Q: What does r²SCAN-D4 give for protonated magnesium-substituted AlPO₄ with the CHA topology?
A: The NH₃ binding energy is 168 kJ/mol, the H₂O binding energy is 101 kJ/mol and the PH₃ binding energy is 66.9 kJ/mol.

Q: What does the DFT code (rVV10) give for Cd-substituted ATO-type AlAsO₄ in the H form?
A: The NH₃ binding energy is 106 kJ/mol, the H₂O binding energy is 81.7 kJ/mol, the volumetric mass density is 2.87 g/cm³ and the limiting pore aperture is 4.0 Å.